1. Ru(0001), with a quarter layer of O in hcp hollows (2×2), surface Ru atom (bonded to 9 Ru, and to Sn of the adsorbate; 1.2 Å below the adsorbate-free surface's top heavy atom) beside intact adsorbed Sn(NMe2)4, coverage 0.99 per nm²: r2SCAN on r2SCAN+rVV10 geometries (remark: at best metastable, as a reacted form is lower; a bond of the surface opens) Bader charge on Ru in the ground state -0.13 e, QTAIM charge of Ru in the presence of the core hole, including the hole's charge -0.41 e
2. interstitial Ru in organosilicate glass (SiCOH) where methyl groups number one-third of the Si atoms, charge state +1, averaged over the lowest-energy site in each cell: r²SCAN (remark: the glass is a bond-switching model) Ru Bader charge 0.78 e, total magnetization 3 μB
3. RuAl(110) (clean surface), surface Ru atom (bonded to H, 6 Al and 4 Ru, and to B of the adsorbate; 0.1 Å above the adsorbate-free surface's top heavy atom; one of 2 alike) beside intact adsorbed BH3, θ = 1.00 nm⁻²: r2SCAN on r2SCAN+rVV10 geometries (remark: partly dissociated, with a bond stretched by over 18%) Bader charge on Ru in the ground state -1.54 e, QTAIM charge of Ru in the presence of the core hole, including the hole's charge -1.47 e
4. TiAlN2 (No. 141), Ru hopping between interstitial positions, ordered alloy: r²SCAN q_Bader(Ru) at the transition state -0.31 e, m_Ru at the TS 0.01 μB, V_rel (saddle point) 27.0 Å^3, d_min(Ru-N) at the TS 1.91 Å, d_min(Ru-Ti) at the TS 1.98 Å, d_min(Ru-Al) at the TS 2.17 Å
5. Ru/1H-MoS2 free-standing monolayer with a four-S vacancy cluster made of two adjacent empty columns (one Ru atom), at its adsorption site: r2SCAN+rVV10 Ru Bader charge 0.04 e, Hirshfeld spin moment of Ru 1.79 μB, total magnetization 2 μB, closest Ru–Mo distance 2.45 Å, closest Ru–S distance 2.51 Å
6. molybdenum phosphide (No. 187), vacancy-mediated migration of Ru, replacing molybdenum, with a molybdenum-site vacancy as its partner: r²SCAN (remark: a structure wasn't relaxed in its final electronic state) q_Bader(Ru) at the transition state 0.07 e, m_Ru at the TS 0.0 μB, V_rel (saddle point) 2.6 Å^3, d_min(Ru-P) at the TS 2.43 Å, d_min(Ru-Mo) at the TS 3.16 Å
7. single interstitial Ru atom in a-Hf2Si2O5N2, charge state +2, averaged over the lowest-energy site in each cell: r²SCAN (remark: a learned potential made the glass) Ru Bader charge 0.97 e, total magnetization 1 μB
8. single interstitial Ru atom in a-W64B20N16, starting positions at the largest voids, after relaxation, mean over sites: r²SCAN (remark: a learned potential made the glass) atoms-in-molecules (AIM) charge on Ru in its relaxed site -0.29 e, Ru Bader volume at the local minimum 14.7 Å^3, μ(Ru) at the equilibrium site 0.0 μB, nearest-neighbour distance from Ru at its equilibrium position 2.07 Å
9. substitutional Ru on the Mo site in amorphous Mo2C, site-averaged: r²SCAN (remark: a learned potential made the glass) Ru Bader charge -0.30 e, Bader volume of Ru 15.5 Å^3, atomic magnetic moment of Ru 0.0 μB, separation of the ruthenium atom from its closest neighbor 2.16 Å
10. zirconium diboride (No. 191), Ru_{Zr} center: r²SCAN net Bader charge of ruthenium 0.20 e, Ru magnetic moment 0.0 μB, defect relaxation volume -5.1 Å^3, nearest Ru–B separation 2.53 Å, nearest Ru–Zr separation 3.15 Å
11. single Ru adatom on free-standing pristine graphene under 2% biaxial tensile strain, at its adsorption site: r2SCAN+rVV10 Ru Bader charge 0.49 e, Hirshfeld spin moment of Ru 1.72 μB, total magnetization 2 μB, closest Ru–C distance 2.24 Å